Computed values

ordered GaTe₀.₂₅Se₀.₅S₀.₂₅ (P3m1), +3% biaxial strain parallel to (0001), zero out-of-plane strain by PBE+D3(BJ) → mean distance to the nearest neighbour 2.501 Å, shortest distance from S to its first shell of neighbours 2.457 Å, longest distance from S to its first shell of neighbours 2.457 Å
Ru₃Co₅ (Pmm2) by DFT (PBE) → magnetic moment 0.76 μB/atom
Ba2LaAg3O7 (Pmmm) by PET-OMat-S (machine-learned potential) → volume 16.4 Å³/atom
Pd₃Cu₃Ge₂ (R3̄m), under 4 GPa pressure by PET-OMAD-S (machine-learned potential) → volume 13.1 Å³/atom